DFT results

- Mg₃Ag₄Sn₂ (space group C2/m): r2SCAN meta-GGA interband contribution to ε2 at 3 eV 12, interband contribution to ε2 at 5 eV 3.1
- La₄BCl₄ (space group C2/m): r²SCAN+rVV10 interband contribution to ε2 at 0.5 eV 25, interband contribution to ε2 at 0.75 eV 16, interband contribution to ε2 at 1 eV 16, interband contribution to ε2 at 1.25 eV 11, interband contribution to ε2 at 1.5 eV 9.0, interband contribution to ε2 at 2 eV 5.6
- YCd₃ (space group Fm3̄m): r2SCAN meta-GGA interband contribution to ε2 at 0.5 eV 7.1, interband contribution to ε2 at 0.75 eV 8.1, interband contribution to ε2 at 1 eV 10, interband contribution to ε2 at 1.25 eV 18, interband contribution to ε2 at 1.5 eV 24, interband contribution to ε2 at 2 eV 25
- Ba₂AlSn₃ (space group Cm): r2SCAN meta-GGA interband contribution to ε2 at 0.5 eV 13, interband contribution to ε2 at 0.75 eV 11, interband contribution to ε2 at 1 eV 9.1, interband contribution to ε2 at 1.25 eV 8.2, interband contribution to ε2 at 1.5 eV 11, interband contribution to ε2 at 2 eV 16
- Ca₃Rh₂Au (space group P4/mmm): r2SCAN meta-GGA interband contribution to ε2 at 3 eV 5.4, interband contribution to ε2 at 5 eV 7.0
- Ca5RhPd4 (space group P4/mmm): r2SCAN meta-GGA interband contribution to ε2 at 3 eV 4.8, interband contribution to ε2 at 5 eV 4.0
- BaSr2Ga2Al3 (space group P63/mmc): r2SCAN meta-GGA interband contribution to ε2 at 3 eV 13, interband contribution to ε2 at 5 eV 5.8
- Hf2Ti2N3 (space group C2/m): r2SCAN meta-GGA interband contribution to ε2 at 0.5 eV 68, interband contribution to ε2 at 0.75 eV 39, interband contribution to ε2 at 1 eV 32, interband contribution to ε2 at 1.25 eV 21, interband contribution to ε2 at 1.5 eV 19, interband contribution to ε2 at 2 eV 16
- Zr₂Se₃ (space group C2/m): r2SCAN meta-GGA interband contribution to ε2 at 0.5 eV 6.3, interband contribution to ε2 at 0.75 eV 17, interband contribution to ε2 at 1 eV 22, interband contribution to ε2 at 1.25 eV 16, interband contribution to ε2 at 1.5 eV 8.0, interband contribution to ε2 at 2 eV 4.6
- HfTi2InC (space group P4/mmm): r2SCAN meta-GGA interband contribution to ε2 at 0.5 eV 25, interband contribution to ε2 at 0.75 eV 24, interband contribution to ε2 at 1 eV 20, interband contribution to ε2 at 1.25 eV 16, interband contribution to ε2 at 1.5 eV 12, interband contribution to ε2 at 2 eV 16
- Rh₃SnB (space group P4/mbm): r2SCAN meta-GGA interband contribution to ε2 at 0.5 eV 33, interband contribution to ε2 at 0.75 eV 30, interband contribution to ε2 at 1 eV 32, interband contribution to ε2 at 1.25 eV 24, interband contribution to ε2 at 1.5 eV 30, interband contribution to ε2 at 2 eV 30
- Ti5Ta5Ge6 (space group Amm2): r2SCAN meta-GGA interband contribution to ε2 at 3 eV 15, interband contribution to ε2 at 5 eV 11
- Nb₄C₃ (space group R3m): r2SCAN meta-GGA interband contribution to ε2 at 3 eV 15, interband contribution to ε2 at 5 eV 13
- Ba₂Pd₄AuIn₃ (space group P4̄m2): r2SCAN meta-GGA interband contribution to ε2 at 0.5 eV 55, interband contribution to ε2 at 0.75 eV 49, interband contribution to ε2 at 1 eV 32, interband contribution to ε2 at 1.25 eV 24, interband contribution to ε2 at 1.5 eV 16, interband contribution to ε2 at 2 eV 10
- Mg4InSn (space group P4/mmm): r2SCAN meta-GGA interband contribution to ε2 at 0.5 eV 30, interband contribution to ε2 at 0.75 eV 12, interband contribution to ε2 at 1 eV 9.9, interband contribution to ε2 at 1.25 eV 3.8, interband contribution to ε2 at 1.5 eV 2.2, interband contribution to ε2 at 2 eV 7.3
- SrCaCuSi₃ (space group Fmmm): r2SCAN meta-GGA interband contribution to ε2 at 0.5 eV 15, interband contribution to ε2 at 0.75 eV 20, interband contribution to ε2 at 1 eV 13, interband contribution to ε2 at 1.25 eV 8.9, interband contribution to ε2 at 1.5 eV 9.1, interband contribution to ε2 at 2 eV 12